DFT-LDA gives wurtzite AlN with Zn on 8.33% of the cation sites and Ti on 8.33% of the cation sites ((0001) film at -1% biaxial strain, one quasi-random Al40Zn4Ti4N48 cell) (remark: not checked against measurements) a longitudinal sound speed along c at open circuit of 10.06 km/s.
r²SCAN gives a Zn atom (bonded to 4 O; 3.37 Å from the defect) at an O vacancy (charge +2; the missing O was bonded to 3 Ga; nearest metals Ga at 2.2 Å, Ga at 2.2 Å, Ga at 2.8 Å, Ga at 3.3 Å and Zn at 3.4 Å) in a-Ga-Zn-O (cation ratio Ga:Zn = 2:1) (remark: not checked against measurements; a learned potential made the glass; includes a lasting rearrangement of the glass; without the cell's charged background, about 0.2 eV higher per unit of positive charge; with the core hole its sign may differ) an initial-state Zn 1s binding-energy shift (relative to its element's mean in the defect-free film) of -0.01 eV and an initial-state Zn 1s binding-energy shift (relative to the same atom without the defect) of -0.10 eV.
ωB97M-V//ωB97X-D3(BJ) gives the gas-phase ion-pair formation e⁻ + SeH(SH) → Se(SH)⁺ + H⁻ + e⁻ (remark: not checked against measurements; a ground state's spin is unsure) a thermochemical threshold energy at 0 K of 11.15 eV.
optB88-vdW//rev-vdW-DF2 predicts that SiCl₃N(C(CH₃)(NCH(CH₃)₂))(CH(CH₃)₂)* → iPr-amd* + SiCl₃* on the Ni/Si-terminated NiSi(111) surface (iPr-amd: N,N'-diisopropylacetamidinate) (remark: not checked against measurements; a lower, chelated state may have been missed) has a reaction energy (each species adsorbed separately) of -1.60 eV.
r2SCAN+rVV10 gives dimethylaminosilane on a clean cobalt (0001) surface (coverage 1.19 × 10¹⁴ cm⁻², molecular state) (remark: partly dissociated, with a bond stretched by over 18%; at best metastable, as a reacted form is lower in r2SCAN+rVV10) a deformation energy of the surface of 0.15 eV, a deformation energy of the adsorbate of 2.02 eV, an interaction energy of the deformed adsorbate and surface of -4.75 eV and a nonlocal dispersion term of the adsorption energy of -0.57 eV.
r²SCAN gives cleavage on the (0001) plane of SiC (#186) (Si/C-terminated surface pair of 4H, formed by parting adjacent atomic layers originally 1.89 Å apart) (remark: not checked against measurements) a peak traction (in rigid separation) of 57.3 GPa and an opening at the peak traction of 0.52 Å.
r2SCAN+rVV10 gives an isolated slab with 8 metal-atom layers built from bulk ferroelectric Pca21 ZrO₂ in the (011) orientation (polar axis [001], 3 added O (peroxo) per side per 38 Å² cell) (remark: not checked against measurements) an energy of the crystal that it was cut from relative to the bulk monoclinic (P21/c) phase of 34.8 meV per cation and a vacuum level at the polarization's positive face minus that at its negative face of -0.82 eV.
optB88-vdW//rev-vdW-DF2 predicts that star-C4 adsorbed on Mo(321) (star-C4: three bare carbon atoms around a fourth) (remark: the same calculation in rev-vdW-DF2 missed its lab check) has a formation energy (against CH4(g) and H2(g)) of 5.55 eV.
ωB97X-D3(BJ) predicts that the reactant complex of the gas-phase reaction H2O + Si(OH)3(Si(OH)3) → SiH(OH)3 + Si(OH)4 (singlet; second reactant: a molecular model of an oxygen vacancy, which is an Si-Si bond; surface modeled: silica) has a Si-O distance (bond that the reaction forms) of 3.58 Å and a Si-O Mayer bond order (bond that the reaction forms) of 0.04.
RPBE//rev-vdW-DF2 gives the reaction Ru(hfac)2* → Ru(hfac)* + hfac* on Ru(0001) (hfac: hexafluoroacetylacetonate) (remark: this method puts whole depositions too far uphill) a reaction energy (each species adsorbed separately) of 0.13 eV.
HISS gives oxygen vacancy (V_O) in the vicinity of the Al₂O₃/GaN(0001) interface (a-Al₂O₃/GaN(0001̄) N-face, interface 2, 2.9 Å into the a-Al₂O₃, site bonded to 3 Al, EF = E_VBM(GaN), O₂ molecule reference) (remark: one site in one model; includes a wider rearrangement of the stack; a lower structure may be missing; not checked against measurements) a formation energy (charge +2) of 2.05 eV.
rev-vdW-DF2 gives Zn(C₂H₅)(ads) → Zn(ads) + C₂H₅(ads) on Ni(111) (remark: this method missed its lab check) an activation barrier from the adsorbed reactant of 0.73 eV.